[HSE06 ΔSCF on r2SCAN+rVV10 geometries] clean Ge(100)-p(2×2) with buckled dimers, O atom (bonded to 2 Ge of the surface) of reacted N2O (split into N2 (with no bond to the surface) and O (on Ge)), coverage 0.78 per nm² (remark: not checked against measurements; other products may be lower): O 1s BE shift (reference: O attached to N in N2O vapor) = -7.02 eV
[r2SCAN on r2SCAN+rVV10 geometries] borophosphosilicate glass with three B and two P to 14 Si (modelled as Si28B6P4O75), reaction Si-O + NH3 → Si-NH2 + H-O of one molecule with one Si-O bond, lowest found in a search over such bonds (remark: barely checked against measurements; the glass is a bond-switching model; probably about 0.2 eV too low, to judge by coupled cluster on molecules): barrier height ΔE‡ relative to the infinitely separated molecule and glass = 0.33 eV
[PBEsol on r2SCAN geometries] substitutional Pt on the Ta site in amorphous Ta50Si20N30, mean over sites (remark: not checked against measurements; a learned potential made the glass; sites were chosen for an easy hop of the host's atom): activation barrier for a jump into an adjacent vacant Ta site = 0.76 eV
[rev-vdW-DF2] CH3F/IrSi(011), Si-terminated, axes b < a < c: ΔZPE_ads = 0.03 eV, q_ads (Bader) = -0.03 e, adsorbate-induced work function change, one adsorbate per 1.57 nm² = -0.42 eV, highest harmonic vibrational frequency of the adsorbate = 3086 cm⁻¹
[transition-state theory on ωB97M-V//r2SCAN+rVV10] amorphous SiO2 surface bearing 4.1 OH groups per nm², reaction O-H* + Mo(NtBu)2(NMe2)2 → O-Mo(NtBu)2(NMe2)* + HNMe2 (Mo(NtBu)2(NMe2)2 = bis(tert-butylimido)bis(dimethylamido)molybdenum) at a full inhibitor layer of acetic acid (bound by AcOH + OH* → C2H3O2* + H2O; 3.4 per nm²), 1.45 nm² cell, gas at 10 Pa (remark: not checked against measurements; an unconfirmed saddle; one patch of a glass that a learned potential made; the separated products may be too high; the slab has a lower form; with estimated vibrations): log10 of the net rate per site in s⁻¹ at 150 °C, for this reaction in the absence of competing ones = -1.5, log10 of the net rate per site in s⁻¹ at 250 °C, for this reaction in the absence of competing ones = -2.4, log10 of the net rate per site in s⁻¹ at 350 °C, for this reaction in the absence of competing ones = -3.0
[r²SCAN] m-ZrO2, tantalum dopant on a zirconium site: d_min(Ta–O), q = 0 = 2.00 Å, off-centre displacement of the Ta atom at charge 0 = 0.03 Å
[HSE06 on r2SCAN geometries] amorphous InGaZnO4 (cooled at 3 K/ps), O atom (bonded to 1 In and 2 Ga; 3.52 Å from the defect) at an O vacancy holding one H (charge -1; as H on metal; the missing O was bonded to 2 In and 1 Zn; nearest metals Zn at 1.4 Å, Ga at 1.5 Å, In at 2.4 Å, Zn at 2.9 Å and Zn at 3.5 Å) (remark: such values missed their lab check; a learned potential made the glass; metals trap two of the electrons, and in HSE06 such forms are almost never as stable as charge +1): NQCC C_Q for ¹⁷O = 6.03 MHz
[r²SCAN] interstitial H in amorphous In-Zn oxide (In:Zn = 1:3), 153-atom sample no. 4 (remark: a learned potential made the glass; not checked against measurements): ⟨E⟩ over all O sites minus E of the most stable configuration found, charge state +1 = 0.56 eV, energy standard deviation across all O sites, charge +1 = 0.31 eV
[transition-state theory on rev-vdW-DF2//r2SCAN+rVV10] amorphous HfO2 surface bearing 6.7 OH groups per nm², reaction O-H* + Ru(tmm)(CO)3 → O-Ru(CO)3(tmm·H)* (Ru(tmm)(CO)3 = tricarbonyl(trimethylenemethane)ruthenium) at a full inhibitor layer of 3-hexyne (bound by hexyne + H* → C6H11*; 2.5 per nm²), 1.19 nm² cell, gas at 10 Pa (remark: not checked against measurements; one patch of a glass that a learned potential made; the product can fall back, so it assumes a further step that takes 1 s; with estimated vibrations): log10 of the net rate per site in s⁻¹ at 150 °C, for this reaction in the absence of competing ones = -29.4, log10 of the net rate per site in s⁻¹ at 250 °C, for this reaction in the absence of competing ones = -26.2, log10 of the net rate per site in s⁻¹ at 350 °C, for this reaction in the absence of competing ones = -24.3
[ωB97M-V//ωB97X-D3(BJ)] gas-phase dissociative ionization e⁻ + GeCl3(dmp) → GeCl2(dmp) + Cl⁺ + 2 e⁻, dmp: 3-dimethylaminopropyl (remark: not checked against measurements): thermodynamic threshold energy at 0 K = 16.76 eV
[G0W0@r2SCAN + r2SCAN relaxation energies] Si2ON2 (space group Cmc21), interstitial Pt (remark: a lower state may be missing; spin-orbit coupling matters here, and is left out; less sure for a partly filled d or f shell; an unsure finite-size correction; the host's gap may be too narrow; not converged with the cell's size; not checked against measurements): ε(+2/+1) − E_v = 1.75 eV
[r2SCAN+rVV10] wurtzite GaN with Zr on 18.8% of the cation sites and compensating vacancies on 6.25% of the cation sites, stress-free, one quasi-random Ga36Zr9N48 cell: effective number of nearest neighbors of Ga = 4.0, mean bond distance of Ga to its bonded neighbours = 1.949 Å, effective number of nearest neighbors of Zr = 4.0, mean bond distance of Zr to its bonded neighbours = 2.081 Å, effective number of nearest neighbors of N = 3.7, mean bond distance of N to its bonded neighbours = 1.968 Å
[detailed balance with unit sticking on RPBE//rev-vdW-DF2] CH2CHI adsorbate on Ir(111) (remark: the same calculation in rev-vdW-DF2 missed its lab check on binding energies; some starts fell apart, so it may be short-lived): lg(k_des/s⁻¹) at T = 200 °C = 11.3, lg(k_des/s⁻¹) at T = 300 °C = 12.4, lg(k_des/s⁻¹) at T = 400 °C = 13.1
[RPBE on rescaled rev-vdW-DF2 geometries] O substituting for one Si atom in the top layer of the Ni/Si-terminated NiSi(010) surface, axes b < a < c, O relaxes off the site (remark: the same calculation in rev-vdW-DF2 missed its lab check on pure metals; a host atom moved far off its site): formation energy of substitutional O on the Si site relative to H2O(g) − H2(g) and Si(s) = 0.97 eV, energy of segregation from the corresponding site 5.0 Å deep to this site (negative if favorable) = -2.34 eV
[LDA] anatase TiO2 with 2 Gd for Ti and 1 O vacancy in 16 formula units, lowest arrangement found, stress-free, space group P1, the ideal anatase cell's axes a ≤ b (remark: not checked against measurements; the anatase cell is probably only metastable): a = 3.746 Å, b = 3.773 Å, cell length c = 9.983 Å, V/Z = 35.28 Å3, largest absolute difference between a cell angle and 90° = 0.3 °
[CCSD(T)//ωB97X-D3(BJ)] gas-phase ion-pair formation e⁻ + AlMe(SiMe3) → Al(SiMe3)⁺ + CH3⁻ + e⁻ (remark: not checked against measurements): thermodynamic threshold energy at 0 K = 8.75 eV